Calculations on a two-dimensional structure of C (parallel bilayer, C-on-C stacking) with LDA (remark: doubtful) yield a work function φ of 4.5 eV.
With rVV10, we obtain for a sheet of CrSe2 a work function φ of 5.7 eV.
Calculations on a two-dimensional structure of PbTl2GeTe2 (double layer, interlayer rotation 180°, Te at the Pb top site) with optB88-vdW yield a work function φ of 5.2 eV.
With LDA, we obtain for a two-dimensional structure of NbSSe (remark: doubtful) a work function φ of 6.1 eV.
With PBE+D3(BJ), we obtain for a sheet of InAlO3 (two layers, turned 180°, O over O) (remark: doubtful) a work function φ of 7.9 eV.
Calculations on a two-dimensional structure of NbSe2 (parallel bilayer, Se-on-Se stacking) with LDA yield a work function φ of 5.8 eV.
Calculations on a two-dimensional structure of TaS2 (bilayer, one layer rotated by 180°, S directly above S) with PBE+D3(BJ) yield a work function φ of 5.1 eV.
Calculations on a two-dimensional structure of GeSb2S4 (2L, parallel, top-layer S over bottom-layer Sb) with LDA (remark: doubtful) yield a work function φ of 5.0 eV.
Calculations on a two-dimensional structure of GeBiSbTe4 (parallel bilayer, Te-on-Te stacking) with rev-vdW-DF2 (remark: doubtful) yield a work function φ of 5.4 eV.
With PBE+D3(BJ), we obtain for a two-dimensional structure of NbS2 (bilayer, 180° twist, S above a hollow site) a work function φ of 6.1 eV.
Calculations on a sheet of HfSTe with PBE+D3(BJ) yield a work function φ of 4.6 eV.
With PBE+D3(BJ), we obtain for a sheet of MoSTe (two layers, parallel, S over Te) (remark: doubtful) a work function φ of 3.3 eV.
Calculations on a two-dimensional structure of TiSe2 (parallel bilayer, Se-on-Se stacking) with optB88-vdW yield a work function φ of 5.6 eV.
With PBE+D3, we obtain for a two-dimensional structure of Ge2P2Te (bilayer, 180° twist, P above subsurface P) a work function φ of 5.0 eV.
With PW91, we obtain for a two-dimensional structure of PtClBr (bilayer, one layer rotated by 180°, Br directly above Br) (remark: doubtful) a work function φ of 5.3 eV.